DFT-r2SCAN predicts that TaC (Fm-3m) has a mean net Bader charge per Ta atom of 2.01 e and a mean net Bader charge per C atom of -2.01 e.
r2SCAN+rVV10 predicts that ZrO2:(Ba,Ta) in the polar Pca2₁ phase, on 3.12% and 6.25% of cation sites respectively (stress-free, one quasi-random Zr29Ta2BaO64 cell) has a Q_Bader(Ta), mean of 3.04 e, a Q_Bader(Zr), mean of 2.69 e, a Q_Bader(Ba), mean of 1.54 e and a Q_Bader(O), mean of -1.34 e.